DFT results

- bare Cu(111) slab, surface Cu atom (bonded to 9 Cu, and to Cl of the adsorbate; level with the adsorbate-free surface's top heavy atom; one of 8 alike) beside reacted PCl3 (split into P (on Cu) and 3 × Cl (on Cu)), 1.14 nm⁻² coverage: PBEsol ΔSCF on r2SCAN+rVV10 geometries (remark: its lab check passed, but had no case like this; other products may be lower) Fermi-referenced Cu 2p3/2 XPS binding energy calibrated to a single measured peak 932.59 eV, EB(Cu 2p3/2) − EB(substrate Cu 2p3/2) -0.22 eV